Calculated properties

| Compound | Symmetry | System | Functional | Remark | Result |
|---|---|---|---|---|---|
| Si0.5Ge0.5(100)-(2×1), with one Cl on each dimer atom | - | etch step (*Si)2GeCl2 + HCl(g) → (*Si)GeCl3 + *SiH (HCl breaking the Ge-Si back bond; once the site has reacted with 1 Cl2), at a site where one Ge atom starts bonded to Cl at 2.14, Cl at 2.24, Si at 2.37, Si at 2.46 Å, 1.22 nm² cell | RPBE//r2SCAN+rVV10 | not checked against measurements; includes the strain of a crowded layer; one random arrangement of the alloy | adsorption energy before reaction (negative if bound) 0.07 eV; reaction energy (from the separated reactants to the product) -0.12 eV |
| TiC (titanium carbide) | Fm3̄m | vacancy-assisted Ru migration, C-site substitutional–vacancy pair, vacancy also on the C site | r²SCAN | - | Bader charge of Ru (at the transition state) -0.47 e; magnetic moment of Ru (at the transition state) 0.0 μB; relaxation volume (at the transition state) 20.5 Å³; shortest Ru-C distance (at the transition state) 2.06 Å; shortest Ru-Ti distance (at the transition state) 2.17 Å |
| RuH₂(PF₃) adsorbed on the Ru(0001) surface | - | - | r2SCAN+rVV10//rev-vdW-DF2 | the same calculation in rev-vdW-DF2 missed its lab check | formation energy (against Ru(s), HF(g), PH3(g) and H2(g)) -2.86 eV |
| amorphous SiO2 with 4.1 OH per nm² | - | reaction [C2H3O2]* + Mo(C6H6)2 → [C2H3O2]Mo(C6H6)* + C6H6 at a full inhibitor layer of acetic acid (bound by AcOH + OH* → C2H3O2* + H2O; 3.4 per nm²), 1.45 nm² cell | r2SCAN+rVV10 | not checked against measurements; from a constrained structure, not a true saddle; one patch of a glass that a learned potential made; the slab has a lower form | activation barrier (from the adsorbed state) 2.06 eV |
| the gas-phase ligand exchange RuF5 + AlH3 → RuHF4 + AlH2F | - | - | ωB97M-V//ωB97X-D3(BJ) | not checked against measurements; part of the path wasn't followed, so the barrier may be higher | transition-state enthalpy at 298 K (relative to the separated reactants, quartet path) -33.1 kJ/mol |
| antipolar Pbca Hf₀.₅Zr₀.₅O₂ with a cation-site Al fraction of 6.25% and O-site vacancy fractions of 1.56% compensating plus 1.56% uncompensated | - | zero stress, one Hf₁₅Zr₁₅Al₂O₆₂ special quasirandom structure (SQS) | r²SCAN | not checked against measurements | energy relative to the polar Pca21 phase 10.7 meV per formula unit |
| ZrO₂:Y (18.8 cat%) in the monoclinic P21/c phase with compensating V_O on 4.69% of sites | - | zero stress, one Zr₂₆Y₆O₆₁ special quasirandom structure (SQS) | HSE06 on r2SCAN+rVV10 geometries | not checked against measurements; the polar phase is strongly distorted; a more distorted form of the stress-free polar phase is lower | highest filled level relative to the polar Pca21 phase's (aligned at the anions) -0.08 eV; lowest empty level relative to the polar Pca21 phase's (aligned at the anions) 0.02 eV |
| Al(CH3)3 on Si(111) with every top-layer Si atom capped by one F | - | molecularly adsorbed at 0.87 per nm² | RPBE-D3//r2SCAN+rVV10 | not checked against measurements; an idealized termination; counts from the monomer, though the vapour can be largely dimers | adsorption energy (negative if bound) -0.29 eV |
| nickel on the Si sublattice at the Σ11 (113)[11̄0] symmetric tilt grain boundary in fluorite CoSi₂ | - | 2.13 at/nm² of solute | r2SCAN + Landauer transport | this method missed its lab check on pure metals' clean boundaries; may not be converged | specific resistance added to the clean boundary's -0.5 fΩ m²; specific resistance 1.48 fΩ m²; mean electron reflection probability 54.3 %; Landauer conductance per area 0.3663 ×10¹⁵ S/m² |
| an isolated pair of neutral Mg and Rb atoms | - | lowest electronic state found, relative to the separate atoms | scalar-relativistic ωB97M-V | not checked against measurements | interaction energy (3 Å apart) 0.504 eV; interaction energy (3.25 Å apart) 0.223 eV; interaction energy (3.5 Å apart) 0.070 eV |
| reaction Ta((CH3)3CN)(N(CH3)2)3* → Ta((CH3)3CN)(CH3NCH2)(N(CH3)2)2* + H* on Al-terminated Al3Ta(110) precovered with 15.1 H per nm² | - | periodic surface cell of 1.86 square nanometres | rev-vdW-DF2 | this method missed its lab check on clean surfaces' barriers | activation barrier from the adsorbed reactant 1.73 eV; energy of the transition state relative to the gas-phase reactant 0.65 eV |
| clean Mo(110) compared with amorphous HfO₂ with an OH density of 6.7 nm⁻² | - | initial uptake of MoCl5 after the inhibitor (dimethylamino)trimethylsilane (100 Pa; a layer with a one-molecule gap in each cell wherever it stays), precursor partial pressure 10 Pa | transition-state theory on rev-vdW-DF2//r2SCAN+rVV10 (no better than guessing on published processes) | this method missed its lab check on sticking probabilities; first steps on ideal surfaces, not a film's selectivity; one patch of a glass that a learned potential made; the limits are for a further step that takes 1 s or no time; this approach missed its lab check on selectivity; uptake on Mo(110) may be too high | lower limit of log10 of the uptake rate on Mo(110) over that on HfO2 (250 °C) 0.0; upper limit of log10 of the uptake rate on Mo(110) over that on HfO2 (250 °C) 6.2 |
| gaseous Si(SiCl3)Cl | - | name: chloro(trichlorosilyl)silicon | CCSD(T)//ωB97X-D3(BJ) | not checked against measurements | vertical electron affinity 1.93 eV; adiabatic electron affinity 2.32 eV; anion vertical detachment energy 2.62 eV |
| the gas-phase dissociative electron attachment e⁻ + AlCl2(StBu) → AlCl2⁻ + StBu | - | - | r2SCAN-D4//ωB97X-D3(BJ) | not checked against measurements | thermochemical threshold energy at 0 K 1.59 eV |
| LiNbO₃ (lithium niobate) | R3c | LiNbO₃-type, uniaxial tension along [0001], other stress components relaxed | GGA-PBEsol | not checked against measurements; in r2SCAN an instability sets in before the peak | engineering tensile strain at the peak stress 20 % |
| SiClF₂_ad → SiClF_ad + F_ad on PtSi (011) (Si-terminated, axes b < a < c) | - | - | rev-vdW-DF2 | this method missed its lab check | activation barrier from the adsorbed reactant 0.62 eV |